Computed values

- CsKSiH6 (space group F-43m), (110) surface, 5.7 Å film: r²SCAN EA 1.48 eV
- tetragonal NiAl₂O₄ (nickel aluminate) (space group #141), Rh(Ni) defect, site fraction 1/4: HSE (remark: doubtful: the run may have ended in a false, metastable or unconverged electronic or spin state) total magnetization of the cell 7 μB, max. atomic spin moment m_s 1.776 μB